Ru(0001) with a quarter monolayer of atomic oxygen adsorbed at hcp hollows in a (2×2) arrangement, C atom (bonded to H and 2 C, and to O of the surface) of intact adsorbed CpH, at a coverage of 0.99/nm² by r2SCAN+rVV10 (remark: a bond of the surface opens) → bond length C-H 1.09 Å, shortest bond length C-C 1.53 Å, longest bond length C-C 1.55 Å, bond length C-O (to the surface) 1.44 Å, height above the adsorbate-free surface's top heavy atom 1.4 Å
a-InZnO (In:Zn = 2:1), In atom (neighbours O at 2.07, 2.12, 2.15 and 2.18 Å; H at 1.84 Å; nearest metal Zn at 3.23 Å; 1.84 Å from the defect) at an O vacancy holding two H (charge 0; as two H on metals; the missing O was bonded to 3 In and 1 Zn; nearest metals In at 2.0 Å, In at 2.1 Å, In at 2.4 Å, Zn at 2.7 Å and In at 3.3 Å) by LAK ΔSCF on r2SCAN geometries (remark: not checked against measurements; a learned potential made the glass) → core-level In 3d binding-energy shift (relative to its element's mean in the defect-free film) 0.05 eV
uncovered AlN(10-10), band of the C-H stretch of CH3 bonded to N (the 4th highest in wavenumber of 6 such; 2 modes per cell) at the reacting site after the step Hf(NMe2)4 → Hf(NMe2)3* + NMe2*, cell area 0.9 nm² by r2SCAN+rVV10 (remark: not checked against measurements; the product may have lower forms) → infrared intensity (per cell, field normal to the surface) 15 km/mol
the reaction Hf(CH3O)(MeCp)2(NH2)* → Hf(MeCp)2(NH2)* + CH3O* on Hf/N-terminated HfN(100) by harmonic transition-state theory on rev-vdW-DF2 (remark: this method missed its lab check on barriers) → log10 of the forward rate constant in s⁻¹ (200 °C) -0.3, log10 of the forward rate constant in s⁻¹ (300 °C) 1.9, log10 of the forward rate constant in s⁻¹ (400 °C) 3.5, log10 of the backward rate constant in s⁻¹ (300 °C, per site at unit coverages) 4.3
diamond cubic elemental silicon (No. 227), Au–Fe defect pair (Au_Si–Fe_i), charge +1, spin 1, about Cs symmetry, nucleus: Fe with 9 Si at 2.42 to 2.86 Å and 1 Au at 2.59 Å, part of the defect and with the most spin by HSE06 (remark: transition-metal guests' couplings missed their lab check; may be spin-contaminated; the orbital term is left out, and may be large) → isotropic ⁵⁷Fe hyperfine coupling a -13.2 MHz, axial ⁵⁷Fe hyperfine coupling b (A∥ = a + 2b) 3.71 MHz
a-In–Ga–Zn–O with cation ratio In:Ga:Zn = 1:1:2, O atom (of those within 4 Å) whose 1s level changes most at an O vacancy holding two H (charge 0) by r2SCAN ΔSCF (remark: not checked against measurements; a learned potential made the glass; some sites include a lasting rearrangement of the glass) → core-level O 1s binding-energy shift (relative to its element's mean in the defect-free film, mean over 8 sites) -0.10 eV, core-level O 1s binding-energy shift (relative to its element's mean in the defect-free film, lowest of 8 sites) -0.81 eV, core-level O 1s binding-energy shift (relative to its element's mean in the defect-free film, highest of 8 sites) 0.31 eV, scatter (1σ) of the core-level O 1s binding-energy shift (over 8 sites) 0.45 eV
aqueous cleavage of the Si-O bond of Si(OH)-O at a corner of the cube Si8O12, whose other corners bear H (a cluster model of SiO2) by water (helped by H3PO4), 1 M etchant plus 3 more explicit water molecules, associative channel, second alternative to the lowest channel identified by ωB97M-V/SMD//B3LYP-D4 (remark: this method missed its lab check) → Gibbs energy barrier at 25 °C (largest rise from the reactants or any minimum reached first) 105.0 kJ/mol
gas-phase dissociative electron attachment e⁻ + W(CO)4(PMe3) → W(CO)3(PMe3)⁻ + CO by ωB97M-V//ωB97X-D3(BJ) (remark: not checked against measurements) → thermochemical threshold energy at 0 K 0.66 eV
polar Pca2_1 ZrO2(001) slab between the Ti faces of two TiN(111) electrodes shorted together, 8 cation planes thick, rock-salt TiN strained to fit the film, abrupt single-domain model, polarization counted from cubic fluorite, with 1/2 O added for each outermost cation at its top interface, at the top electrode by LDA on r2SCAN+rVV10 geometries (remark: the same calculation in r2SCAN+rVV10 missed its lab check; a band edge is near the Fermi level in r2SCAN+rVV10, so carriers may spill into the film; electrons in the film probably pin an interface's barrier; includes any change in the interface's bonding) → change in the electron barrier on polarization switching (pointing away from the electrode minus toward it) 0.17 eV
HfZrO4 (Pc), W on Hf's site next to a vacancy of O, polar orthorhombic phase, Hf and Zr in alternate (001) planes, charge 0, spin 1, on the O site with 2 Hf and 2 Zr at a mean 2.19 Å, about C1 symmetry, nucleus: Zr with 6 O at 2.07 to 2.21 Å, 3.33 Å from the atom with the most spin by HSE06 (remark: hardly checked against measurements for such a metal; the isotropic part lacks core polarization) → axial ⁹¹Zr hyperfine coupling b (A∥ = a + 2b) 1.26 MHz
amorphous In-Ga oxide (In:Ga = 1:2), Ga atom (bonded to 4 O; to 5 O without the defect; 2.11 Å from the defect) at an O vacancy (charge 0; the missing O was bonded to 3 Ga; nearest metals Ga at 1.6 Å, Ga at 2.0 Å, Ga at 2.1 Å, In at 3.3 Å and Ga at 3.4 Å) by LAK on r2SCAN geometries (remark: such values missed their lab check; a learned potential made the glass; includes a lasting rearrangement of the glass) → quadrupole coupling C_Q of ⁷¹Ga -23.5 MHz
non-crystalline SiC hydrogenated to 42 at.% H (cell formula Si40C44H60), reaction Si-C + CH3OH → Si-OCH3 + H-C of one molecule with one Si-C bond, for cleavage of one typical Si–C bond of length 1.89 Å, Si center bound to 4 C, departing C bound to 2 H and 2 Si, angles at C of 105°, 107° and 115° to the bond by r2SCAN on r2SCAN+rVV10 geometries (remark: the same calculation in r2SCAN+rVV10 missed its lab check on reaction energies; the glass is a bond-switching model; other bonds change too) → reaction energy (from the free gas and the empty glass, negative if favourable) 1.78 eV
α-cristobalite SiO2(101) with 4.9 single silanols per nm², etch step (*O)3Si(NH2) + HCl(g) → (*O)3SiCl + NH3(g) (HCl replacing NH2), 1.63 nm² cell by r2SCAN+rVV10 (remark: not checked against measurements; a proton is already shared or passed in the adsorbed state) → adsorption energy before reaction (negative if bound) -0.86 eV
interstitial hydrogen in amorphous Ga2O3 by DD-PBE0 + transition-state theory with r2SCAN prefactors (remark: a learned potential made the glass; the activation energy is too high, to judge by measurements) → standard deviation over samples of the activation energy of the defect's diffusivity (charge +1, 100 to 400 °C) 0.23 eV
bare Mo(110), W atom (in Cl2W; bonded to 2 Cl, and to 4 Mo of the surface) of reacted WCl6 (split into Cl2W (on Mo) and 4 × Cl (on Mo)), coverage 0.89 per nm² by r2SCAN ΔSCF on r2SCAN+rVV10 geometries (remark: not checked against measurements; other products may be lower; less sure for a transition metal in a compound) → core-level W 4f7/2 binding-energy shift (relative to W bonded to 6 Cl in gaseous WCl6, after adding the adsorbate-free surface's work function) -7.38 eV, initial-state part of the W 4f7/2 shift (relative to W bonded to 6 Cl in gaseous WCl6, after adding the adsorbate-free surface's work function) -4.55 eV, final-state (screening) part of the W 4f7/2 shift (relative to W bonded to 6 Cl in gaseous WCl6, after adding the adsorbate-free surface's work function) -2.83 eV
initially clean Cu(110) with 8.4 Br atoms added per nm², recoil ejection of Br from the surface, 0.72 nm² slab at 0 K, outermost Br with 2 bonds to substrate Cu, launched at 3.423 eV along the outward normal, single run by r2SCAN molecular dynamics (remark: may be off, as the trajectory didn't conserve energy well) → kinetic energy of the Br along the normal (at 21.04 fs) 2.92 eV, kinetic energy of the Br along the normal (at 38.76 fs) 2.32 eV, kinetic energy of the Br along the normal (at 63.13 fs) 1.68 eV, kinetic energy of the Br along the normal (at 86.88 fs) 1.24 eV, kinetic energy of the Br along the normal (at 120.6 fs) 0.84 eV, kinetic energy of the Br along the normal (at 156.47 fs) 0.64 eV